Simulation summary

Within r²SCAN+rVV10, Hg2GeSe4 (I-4, No. 82) is found to have a bulk modulus of 39 GPa.